Computed values

| compound | space group | system | method | remark | result |
|---|---|---|---|---|---|
| La₈Bi₃Te₄Se | R3̄m | substitutional I on the Te site (I_Te) (site 2 of 2), 1-in-8 replacement | HSE06 | - | density of states N(E) averaged over approximately EF ± 0.4 eV 0.438 states/eV per atom |
| MnZnF₄ | Pnc2 | - | r2SCAN+rVV10 | not the ground state | largest local spin magnetic moment μ_spin 4.412 μB |
| fergusonite LuNbO4 | C2/c | Sb substituting for Lu, 1 in 4 | PBEsol | - | calculated widest band gap in the vicinity of the Fermi level 2.249 eV; calculated energy separation between the highest filled and lowest empty states 2.249 eV |
| InSbSe₃ | - | neutral missing Se atom (v_Se) (next to 1 In and 2 Sb) in a sheet, 20-site supercell | HSE06 | - | calculated energy separation between the highest filled and lowest empty states 0.420 eV |
| MnPt₅ | C2/m | - | r2SCAN+rVV10 | not the ground state | formation energy -0.31 eV per atom |
| HfZrSe₂Te₂ | P3m1 | - | rVV10 | doubtful | density of states N(E) averaged over approximately EF ± 0.4 eV 0.296 states/eV per atom |
| Cd7Se5Te2 | R3m | Hg substituting for Cd (site 7 of 7), 1 in 21 | r2SCAN+D3(BJ)-ATM | - | energy of substitution 0.95 eV |
| AgBSe2 | - | (110) film, about 8 Å thick (on the ordered crystal's own axes) | LDA | - | electron affinity χ 3.95 eV |
| HfZr₄Al | Amm2 | - | rMS-RPBEl | - | formation energy -0.14 eV per atom |
| WAl12 | Im-3 | - | rev-vdW-DF2 | doubtful | density of states N(E) averaged over approximately EF ± 0.4 eV 0.321 states/eV per atom |
| (112̄0)-oriented PrAlH₆ surface | R3̄m | d_slab = 6.3 Å | HSE03 | - | calculated energy gap 3.07 eV |
| (100)-oriented LiBaGaP₂ surface | C2/m | d_slab = 5.4 Å | HSE12 | doubtful: it includes the strain energy of another functional's geometry | specific surface energy 0.92 J/m^2 |
| GaTaO₄ | C2/m | - | PBEsol | - | bulk elastic modulus 180 GPa |
| Ti₃MoCo₂ | P4/mmm | - | r2SCAN | - | density of states N(E) averaged over approximately EF ± 0.2 eV 0.857 states/eV per atom |
| Sc3Hf2Sb3 | P63/mcm | In substituting for Sb, 1 in 12 | mBEEF | doubtful: it includes the strain energy of another functional's geometry | energy of substitution 1.10 eV |
| (010)-oriented FeGeOS surface | P2₁2₁2₁ | d_slab = 7.2 Å | LDA | - | electron work function 4.97 eV |
| MoPtNi2 | Pnma | Al substituting for Pt, 1 in 8 | HSE06 | doubtful: it includes the strain energy of another functional's geometry | energy of substitution 0.02 eV |
| In₂GeTe₆ | C2/c | - | SevenNet-0 (machine-learned potential) | - | lowest zone-centre optic mode frequency (negative when imaginary) 10.98 1/cm |
| Li₈Te₃SeO₁₆ | P2 | - | HSE06 | doubtful: it includes the strain energy of another functional's geometry | Li₂TeO₄–Li₂SeO₄ mixing energy (P4122 endmembers as reference) 5.212 meV/atom |
| Ni₄AgAl₅ | P4/mmm | neutral missing Ag atom (v_Ag), 40-site supercell | r2SCAN | - | density of states N(E) averaged over approximately EF ± 0.4 eV 0.363 states/eV per atom |
| MnCo₅Ge₃ | P6₃/mcm | substitutional Ni on the Co site (Ni_Co) (11-fold site), 1-in-20 replacement | r2SCAN | not the ground state | a 7.016 Å; mean distance between the dopant and its 11 nearest neighbours 2.544 Å |
| TiCr₂ | - | (101̄0) slab, about 8 Å thick, with iron in place of the outermost chromium | PBEsol | - | calculated energy gap 0.00 eV |
| Na2HOBr | P21/m | neutral Br vacancy, 30-atom cell | optB88-vdW | doubtful: the moment doesn't fit the electron count, so bands are partly filled on this k-mesh | total spin magnetic moment of the cell 0.889 μB; largest local spin magnetic moment μ_spin 0.110 μB |
| SrNi₂Si₂ | I4/mmm | neutral antisite Si on the Ni sublattice (Si_Ni), 25-atom cell, μi = μi(pure element) | SevenNet-0 (machine-learned potential) | - | formation energy 0.44 eV |